Computed values

rutile vanadium dioxide (101) surface, t_film = 4.8 Å; DFT (PBEsol); density of states N(E) averaged over approximately EF ± 0.2 eV 0.234 states/eV per atom; near-EF spin polarization 98.06 %; maximum site-projected spin moment 0.822 μB
Zr3O (10-10) surface in R-3c, t_film = 6.5 Å; HSE06 hybrid DFT; density of states N(E) averaged over approximately EF ± 0.2 eV 0.435 states/eV per atom
Ti2W3, (0001) film, about 9 Å thick ({111} on the underlying cubic axes), with Ge for the outermost Ti; r2SCAN meta-GGA; density of states N(E) averaged over approximately EF ± 0.2 eV 0.825 states/eV per atom
Sc4RuCu2Ga (10-10) surface in R-3m, t_film = 5.3 Å; HSE06 hybrid DFT; density of states N(E) averaged over approximately EF ± 0.2 eV 0.470 states/eV per atom
BaPd2InGe in P4/nmm; DFT-LDA; density of states N(E) averaged over approximately EF ± 0.2 eV 0.613 states/eV per atom
SrCaRhGa (11-20) surface in R3m, t_film = 10.6 Å; DFT (PBEsol); density of states N(E) averaged over approximately EF ± 0.2 eV 0.670 states/eV per atom
CoCuInBi (110) surface in Pmc21, t_film = 12.9 Å; r2SCAN meta-GGA; density of states N(E) averaged over approximately EF ± 0.2 eV 0.706 states/eV per atom
Pd4Te in P-421c, (101) surface, 7.9 Å film; r2SCAN+SOC; density of states N(E) averaged over approximately EF ± 0.2 eV 0.727 states/eV per atom
FeCo2Al3 (101) surface in P4/mmm, t_film = 5.4 Å; HSE06 hybrid DFT; density of states N(E) averaged over approximately EF ± 0.2 eV 0.117 states/eV per atom; near-EF spin polarization 68.19 %; maximum site-projected spin moment 2.948 μB
AuBi in Fm-3m; r2SCAN+SOC; density of states N(E) averaged over approximately EF ± 0.2 eV 0.504 states/eV per atom; Fermi-surface average of vF 11.71 10⁵ m/s
Sc2W2C3 in C2/m; HSE12; density of states N(E) averaged over approximately EF ± 0.2 eV 0.202 states/eV per atom
PdIn2 in Fddd, (010) surface, 12.3 Å film; vdW-DF-cx; density of states N(E) averaged over approximately EF ± 0.2 eV 0.444 states/eV per atom
InNiBi in F-43m, (110) surface, 11.2 Å film; optPBE-vdW; density of states N(E) averaged over approximately EF ± 0.2 eV 0.516 states/eV per atom
Mg2YGa4 in C2/c, (100) surface, 8.1 Å film; HISS; density of states N(E) averaged over approximately EF ± 0.2 eV 0.419 states/eV per atom
Co3PdNi2 (11-20) surface in P-6m2, t_film = 6.3 Å; HSE06 hybrid DFT; density of states N(E) averaged over approximately EF ± 0.2 eV 0.183 states/eV per atom; near-EF spin polarization 39.51 %; maximum site-projected spin moment 2.242 μB
PtAgBi6 in R-3; MGGAC; density of states N(E) averaged over approximately EF ± 0.2 eV 0.436 states/eV per atom
Mg5In (100) surface in Amm2, t_film = 9.7 Å; HSE03 (remark: doubtful); density of states N(E) averaged over approximately EF ± 0.2 eV 0.399 states/eV per atom
Au2Zn2In (100) surface in P4/mbm, t_film = 11.7 Å; rev-vdW-DF2; density of states N(E) averaged over approximately EF ± 0.2 eV 0.345 states/eV per atom
Hf5Rh4Cu in P4/mmm; DFT (PBEsol); density of states N(E) averaged over approximately EF ± 0.2 eV 0.777 states/eV per atom
Fe3Co2Pt4 in C2/m; BEEF-vdW; density of states N(E) averaged over approximately EF ± 0.2 eV 0.724 states/eV per atom; near-EF spin polarization -48.12 %; maximum site-projected spin moment 2.985 μB
RuCo2Ni2Al5 in Cm, (11-20) surface, 4.1 Å film; DFT (PBEsol); density of states N(E) averaged over approximately EF ± 0.2 eV 0.851 states/eV per atom; near-EF spin polarization -6.02 %; maximum site-projected spin moment 0.207 μB
WAl in P4/nmm, (110) surface, 11.5 Å film; r2SCAN+SOC; density of states N(E) averaged over approximately EF ± 0.2 eV 0.457 states/eV per atom
ruthenium monoboride (110) surface in I41md, t_film = 7.0 Å; HSE06 hybrid DFT; density of states N(E) averaged over approximately EF ± 0.2 eV 0.354 states/eV per atom
ScPtAgIn in F-43m, (110) surface, 11.6 Å film; DFT (PBEsol) (remark: doubtful); density of states N(E) averaged over approximately EF ± 0.2 eV 0.506 states/eV per atom
FrNa2Bi in Pmmn; MS-B86bl; density of states N(E) averaged over approximately EF ± 0.2 eV 0.149 states/eV per atom
YFe2Ge2 in I4/mmm, (100) surface, 7.9 Å film; optB88-vdW; density of states N(E) averaged over approximately EF ± 0.2 eV 0.724 states/eV per atom; near-EF spin polarization -17.69 %; maximum site-projected spin moment 1.866 μB
HfZrZn4 (100) surface in Immm, t_film = 6.4 Å; DFT-LDA; density of states N(E) averaged over approximately EF ± 0.2 eV 1.127 states/eV per atom
Ag2V3S6Se in P-62m, (10-10) surface, 14.1 Å film; HSE06 hybrid DFT; density of states N(E) averaged over approximately EF ± 0.2 eV 0.179 states/eV per atom
V4Ru4Ir5 (100) surface in I4/m, t_film = 4.8 Å; r2SCAN meta-GGA; density of states N(E) averaged over approximately EF ± 0.2 eV 0.952 states/eV per atom; near-EF spin polarization 5.09 %; maximum site-projected spin moment 0.935 μB
MgNi5P2 in Immm, (010) surface, 15.9 Å film; DFT (PBEsol); density of states N(E) averaged over approximately EF ± 0.2 eV 0.601 states/eV per atom
Ru5Co2 (11-20) surface in R-3m, t_film = 5.3 Å; r2SCAN meta-GGA; density of states N(E) averaged over approximately EF ± 0.2 eV 1.083 states/eV per atom; near-EF spin polarization -9.94 %; maximum site-projected spin moment 2.006 μB
Nb5Pd2 (100) surface in I4/mmm, t_film = 8.2 Å; r2SCAN meta-GGA; density of states N(E) averaged over approximately EF ± 0.2 eV 1.005 states/eV per atom